YPd2Cu2Ag (Imm2)
functional: DFT-r2SCAN
plasma frequency ω_p: 4.15 eV
√⟨v_F²⟩: 6.39 ×10⁵ m/s
resistivity–mean free path product (ρλ): 19.1 ×10⁻¹⁶ Ω m²
ω_p,min: 3.70 eV
ω_p,max: 4.42 eV
resistivity scaling figure of merit ρλ for the best axis: 17.2 ×10⁻¹⁶ Ω m²

Bi1 In1 S2 Te1 (P21/m)
functional: r²SCAN+rVV10
average electron effective mass: 0.36 mₑ

La10 S19 (P42/n)
functional: DFT-r2SCAN
distance to the convex hull: 0.0 meV per atom
cohesive energy (E_coh): 5.51 eV/atom
ρ: 4.82 g cm⁻³

As2 N1 Rh2 Sr2 (C2/m)
functional: DFT-r2SCAN
per-atom electron population of the occupied N(2p) states: 4.3
DOS-weighted average of E − E_F over occupied N 2p states: -4.16 eV

F6 Si1 V1 (R-3)
functional: r²SCAN+U
E(VB) − E(VB−1) in the spin channel of the valence-band maximum: 0.02 eV

C8H2Cu2N12O (C2/c)
functional: r²SCAN+rVV10
width of the fully spin-polarized energy window below the VBM: 0.41 eV
spin splitting between the conduction band edges: 3.22 eV

C5H11ClN4O (P21)
functional: r²SCAN+rVV10
per-atom electron population of the occupied N(2p) states: 3.1
VBM-referenced center of mass of the occupied N 2p partial DOS: -5.12 eV
per-atom electron population of the occupied Cl(3p) states: 5.7
VBM-referenced center of mass of the occupied Cl 3p partial DOS: -0.73 eV

C30H32N2O2S2Si2 (P-1)
functional: r²SCAN+rVV10
shear modulus G: 3.7 GPa
E-modulus: 9.9 GPa
Poisson's ratio σ: 0.35
ρ: 1.31 g cm⁻³
inverse volume compressibility: 10.6 GPa
Ranganathan–Ostoja-Starzewski anisotropy index: 6.8

Ce1 Te6 Tl3 Y2 (C2/m)
functional: r²SCAN+rVV10
conduction-band effective mass along a: 7.6 mₑ
m_e* along b: 8.0 mₑ

Hf1 Si1 V1 (Pnma)
functional: DFT-r2SCAN
unscreened free-electron (Drude) plasma energy: 3.20 eV
minimum Drude plasma frequency over polarization directions: 2.52 eV
lowest volume plasmon energy E_p: 19.28 eV
solar energy absorption of an opaque layer: 46 %
T_vis of a 10 nm film: 24 %
hyperbolic spectral bandwidth Δ(ħω): 0.00 eV

Zr6RhIn (R-3)
functional: DFT-r2SCAN
electronic DOS at the Fermi energy: 1.06 per eV per atom

F6 Tl2 U1 (Immm)
functional: DFT-HSE06
theoretical minimum vertical gap between the valence and conduction bands: 3.42 eV

Ga1 Mn1 Rh1 Ru1 (F-43m)
functional: DFT-r2SCAN
K_0: 211 GPa

Fe2 Ni1 Pd6 (Fmmm)
functional: DFT-r2SCAN
magnetic moment per atom: 1.05 μB/atom

Sr2SiO4 (P21/m)
functional: DFT-r2SCAN
per-atom electron population of the occupied Si(3p) states: 0.9
VBM-referenced center of mass of the occupied Si 3p partial DOS: -3.31 eV
per-atom electron population of the occupied O(2p) states: 5.2
VBM-referenced center of mass of the occupied O 2p partial DOS: -1.76 eV

Mo1 Ru1 V14 (P4/mmm)
functional: DFT-r2SCAN
remark: metallic, and in good metals electrons carry most of the heat
Pugh's ratio B/G: 4.14
v_l: 6.00 km/s
transverse wave speed c_T: 2.56 km/s
average elastic wave velocity v_m: 2.90 km/s
characteristic Debye temperature Θ: 363 K
κ_min: 1.1 W/(m K)